SbAsTe$_{3}$ (C2/m) was studied in r2SCAN+D4+SOC, where its energy of formation equals -0.04 eV per atom.
C$_{8}$H$_{4}$Cl$_{2}$N$_{2}$ (C2/c) was studied in HSE06+D3(BJ), where its computed band gap equals 3.48 eV.